Computed values

DFT-LDA predicts that triclinic Hf3Ge3Si6N16 (space group No. 1) has a theoretical minimum direct band gap of 2.937 eV. HSE06@PBE gives rhombohedral Zr3Ge3N8 (space group No. 166) a theoretical minimum direct band gap of 2.703 eV.